{"compound": "Σ19 [1-10](116) symmetric tilt boundary in face-centred cubic Cu", "method": "r²SCAN", "remark": "not checked against measurements; a lower structure may exist; the work of separation may be too high; may not be converged; the cut leaves faces that lie above the crystal's plain ones; may depend on the cell's size", "work of separation [J/m²]": 3.09}
{"compound": "Σ39 (752)[-111] symmetric tilt grain boundary in bcc W", "method": "PBEsol", "remark": "not checked against measurements", "work of separation [J/m²]": 5.04}
{"compound": "Σ85 (13 1 0)[001] symmetric tilt grain boundary in bcc Mo", "method": "RPBE", "remark": "not checked against measurements; may depend on the cell's size", "work of separation [J/m²]": 4.96}
{"compound": "the Σ83 (735)[11-2] symmetric tilt grain boundary in fcc Rh", "method": "r²SCAN", "remark": "not checked against measurements", "work of separation [J/m²]": 3.85}